## bare monoclinic ZrO2(-111), F atom (bonded to 2 Zr of the surface) of the adsorbed product of the step WF5* → WF4* + F* (earlier: WF6 dissociates at its bond to F), coverage 0.75 per nm²
HSE06 ΔSCF on r²SCAN+rVV10 geometries results
remark: not checked against measurements; the product may have lower forms
core-level F 1s binding-energy shift (relative to F bonded to W in gaseous WF6): -3.42 eV

## Cu2O [Pn-3m], C on Cu's site
r²SCAN results
Bader charge of the C atom (defect charge -1): 1.09 e

## gaseous SbCl3(OMe2), name: trichloro(dimethyl ether)antimony
ωB97M-V//ωB97X-D3(BJ) results
Cl 3p share of the orbital emptied by vertical ionization: 48 %
Sb 5p share of the orbital emptied by vertical ionization: 20 %
Sb 5s share of the orbital emptied by vertical ionization: 19 %
O 2p share of the orbital emptied by vertical ionization: 8 %
root-mean-square radius of the orbital emptied by vertical ionization: 2.3 Å

## an adatom of I on free-standing monolayer 2H-MoTe2
r²SCAN+rVV10 + spin-orbit coupling results
remark: such values missed their lab check
transition level above valence band (+1/0): -0.09 eV
transition level below conduction band (+1/0): 1.13 eV
transition level relative to the vacuum level (+1/0): -5.04 eV
transition level above valence band (0/-1): 0.53 eV
transition level below conduction band (0/-1): 0.51 eV
transition level relative to the vacuum level (0/-1): -4.42 eV

## GaN, cadmium substitutional on gallium neighboring an oxygen substitutional on nitrogen (Cd_Ga–O_N), charge state 0
r²SCAN results
Bader charge of Ga (mean over 3 atoms 2.5 Å from the defect's centre): 1.66 e
Bader charge of N (mean over 3 atoms 2.7 Å from the defect's centre): -1.58 e
Bader charge of N (one atom 3.0 Å from the defect's centre): -1.61 e
Bader charge of N (mean over 2 atoms 3.3 Å from the defect's centre): -1.61 e
Bader charge of N (mean over 2 atoms 3.7 Å from the defect's centre): -1.62 e
Bader charge of N (mean over 2 atoms 4.0 Å from the defect's centre): -1.61 e

## amorphous In-Ga-Zn-O (In:Ga:Zn = 2:1:3), O atom (of a hydroxyl; neighbours Zn at 2.06 Å (which has 4 O), In at 2.17 Å (5 O), In at 2.50 Å (6 O); H at 0.985 Å; 0.98 Å from the defect) at two interstitial H from a split H2 (charge 0; as one H on metal and a hydroxyl; the metals nearest to either H are Zn at 1.7 Å, Zn at 1.8 Å, Zn at 2.2 Å, In at 2.6 Å and In at 2.8 Å)
r²SCAN results
remark: not checked against measurements; a learned potential made the glass; with the core hole its sign may differ
initial-state O 1s binding-energy shift (relative to its element's mean in the defect-free film): 1.05 eV
initial-state O 1s binding-energy shift (relative to the same atom without the defect): 1.40 eV

## beta-Si3N4, carbon substitutional on silicon (C_Si), charge state -2, C relaxed off-center
HSE06 (partly with r²SCAN force constants) + T-matrix results
remark: not checked against measurements; the defect's scattering is probably a little low; a charged defect's resonance can depend on the cell's size; this method makes the pure crystal's conductivity far too high
lowest resonant phonon-scattering frequency (sharp or broad, from the scattering phase shifts): 6.2 THz

## quartz (SiO2) [P3_221, No. 154], boron substitutional on silicon neighboring a copper interstitial defect (B_Si–Cu_i), charge 0, atom: B with 4 O at 1.42 to 1.54 Å, part of the defect
HSE06 ΔSCF on r²SCAN geometries results
remark: such values missed their lab check, which had only other elements
core-level B 1s binding-energy shift (relative to B on Si's site at charge -1): 1.34 eV

## O vacancy near the interface of the (001) face of monoclinic ZrO2 on amorphous SiO2, d = 2.6 Å from interface 2 into the monoclinic ZrO2 layer, site with 4 Zr nearest neighbours
TASK results
remark: one site in one model; the same calculation in HSE06 missed its lab check
effective correlation energy U (charge +1): 0.10 eV

## bare W(110), O atom (bonded to H and O, and to W of the surface) of intact adsorbed H2O2, coverage 0.88 per nm²
r²SCAN+rVV10 results
remark: at best metastable, as a reacted form is lower
bond length O-H: 0.97 Å
bond length O-O: 1.50 Å
bond length O-W (to the surface): 2.19 Å
height above the adsorbate-free surface's top heavy atom: 2.3 Å

## MgO, carbon substitutional on oxygen (C_O), total magnetic moment 1 μB for q = +5 and 0 μB for q = +4
DD-r²SCAN results
remark: it has rearranged away from the named sites; one charge is never the lowest (negative U); an unsure charge correction; such barriers missed their lab check, and real ones can be far lower
classical capture barrier from the configuration-coordinate curves (hole capture at charge +4): 0.07 eV
Marcus capture barrier (hole capture at charge +4): 0.07 eV

## bilayer of MoSiGeN4 (N-Si-N-Mo-N-Ge-N from the bottom) on MoSi2N4 in AbBcBbA AbBcBbA stacking, bottom-up stacking notation, uppercase anions, strained into a commensurate 1×1 cell
rev-vdW-DF2 results
remark: not checked against measurements
energy relative to AbBcBbA BcCaCcB stacking: 59.64 meV per unit cell
interlayer spacing between the facing atomic planes: 3.492 Å
electrostatic potential step (vacuum above minus below): -573.0 mV

## precursor complex in the gas-phase ligand metathesis of HfH2(CH3O)2 with AlH3 giving HfH3(CH3O) and AlH2(CH3O), 2S+1 = 1
ωB97M-V//ωB97X-D3(BJ) results
remark: not checked against measurements
enthalpy at 298 K relative to the separated reactants: -144.2 kJ/mol

## the reaction CH3OH* → CH3O* + H* on Ir(111) precovered with 2.9 CH2CHCH2 per nm², 1.03 nm² cell
RPBE//rev-vdW-DF2 results
remark: it binds differently on the clean surface
energy of the transition state less that on the clean surface, both relative to the gas: 0.32 eV

## solid Ti(C3H9SSi)2(C5H5)2 (C3H9SSi has SMILES C[Si](C)(C)[S-]), molecular crystal, SG P21/c, 8 f.u./primitive cell
rev-vdW-DF2 results
density: 1.317 g/cm³
lattice constant along the unique axis: 13.633 Å

## hydroxylated monoclinic HfO2(-111), with 2.3 terminal OH and 2.3 bridging OH per nm², C atom (in C12H30N4W; bonded to 3 H and N; C-N 1.47 Å; one of 3 alike) of reacted W(NtBu)2(NMe2)2 (turned into C12H31N4OW (with OH from the slab, on Hf and O)), coverage 0.57 per nm²
PBEsol ΔSCF on r²SCAN+rVV10 geometries results
remark: its lab check passed, but had no case like this; other products may be lower
core-level C 1s binding energy (from the vacuum level of the adsorbate-free surface, calibrated to one measured line): 290.11 eV